Simulation summary

crystal; space group; case; method; remark; result
amorphous In-Ga-Zn-O (In:Ga:Zn = 10:1:1); -; "In atom (neighbours O at 2.04, 2.07, 2.11 and 2.14 Å; nearest metal Ga at 3.26 Å; 2.46 Å from the defect) at an O vacancy (charge +1; the missing O was bonded to 3 In and 1 Ga; nearest metals Ga at 1.9 Å, In at 2.3 Å, In at 2.5 Å, In at 2.8 Å and In at 3.5 Å)"; HSE06 on r2SCAN geometries; "not checked against measurements; a learned potential made the glass; this method's Ga and In couplings were 30 to 70% too small in two measured radicals; the isotropic part lacks core polarization; this form is never the stable one in HSE06"; "A_iso(¹¹⁵In) 154 MHz; smallest-magnitude principal value of the ¹¹⁵In hyperfine tensor 142 MHz; middle eigenvalue of the In-115 hyperfine matrix (ordered by magnitude) 144 MHz; strongest principal hyperfine coupling to the indium-115 nucleus 176 MHz"
hexagonal lanthana; P-3m1, trigonal; native O interstitial adjacent to a H interstitial, charge 0, spin 1/2, about Cs symmetry, nucleus: La with 7 O at 2.29 to 2.96 Å and 1 H at 2.81 Å, 4.1 Å from the atom with the most spin; r2SCAN on HSE06 geometries; "this charge is never the stable one; the isotropic part lacks core polarization"; "isotropic hyperfine constant a_iso of ¹³⁹La 78.8 MHz; b(¹³⁹La) (A∥ = a_iso + 2b) 26.0 MHz"
cubic SrTiO3; Pm-3m; Si on Ti's site; DD-RSH-CAM; a further charge may be stable; lower end of the stable charge-state range 0.00 e
NMe3 adsorbed on bare Ru(0001); -; coverage 0.99 × 10¹⁴ cm⁻², molecular state; vdW-DF2; the same calculation in r2SCAN+rVV10 missed its lab check; adsorbate binding energy Eb (more negative = stronger binding) -0.93 eV